We ran B2GP-PLYP-D3(BJ)//ωB97X-D3(BJ) on the gas-phase dissociative electron attachment e⁻ + IrCp(CO)(NCMe) → Ir(CO)(NCMe)⁻ (rearranged) + Cp (NCMe: acetonitrile) (remark: not checked against measurements) and found that its thermochemical threshold at 0 K is 1.60 eV.
We ran r²SCAN on an O atom (neighbours Ga at 1.89 Å (which has 3 O), Zn at 1.96 Å (4 O), Zn at 2.10 Å (4 O), In at 2.20 Å (5 O); H at 2.17 Å; 1.71 Å from the defect) at an O vacancy holding one H (charge 0; as H on metal; the missing O was bonded to 1 In, 2 Ga and 1 Zn; nearest metals Zn at 1.7 Å, Ga at 1.9 Å, Ga at 2.3 Å, In at 2.7 Å and Ga at 3.2 Å) in amorphous oxide with a metal composition of In:Ga:Zn = 1:3:6 (remark: a learned potential made the glass; it may ionize in a larger cell; this form is never the stable one in HSE06) and found that its s-orbital spin population in the atom's PAW sphere is 0.008 electrons and its p contribution to the atom's net spin in its projector augmented-wave (PAW) sphere is 0.062 electrons.
We ran r²SCAN on an In vacancy near the interface of Al2O3 on In-terminated InP(001) (1.2 Å into the InP from interface 1, the upper cation-terminated (001) face of InP against Al2O3, at a site bonded to 2 O + 2 P) (remark: one site in one model; the defect moves or rebonds away from this site; includes a wider rearrangement of the stack; not converged with the cell's size; a charge may be bound only by the small cell; the same calculation in HSE06 missed its lab check) and found that its effective correlation energy U for defect charge q = +2 is -0.49 eV and its effective correlation energy U for defect charge q = +1 is 1.03 eV.
We ran r2SCAN on HSE06 geometries on an aluminum–beryllium defect pair (Al_Ga–Be_Ga) in wurtzite GaN (space group P63mc) (charge 0, spin 1/2, about Cs symmetry, nucleus: Al with 4 N at 1.88 to 1.90 Å, part of the defect, 1.89 Å from the atom with the most spin) (remark: the isotropic part lacks core polarization) and found that its isotropic ²⁷Al HFCC is -27.7 MHz and its axial part b of the aluminum-27 hyperfine interaction (A∥ = A_iso + 2b) is 0.81 MHz.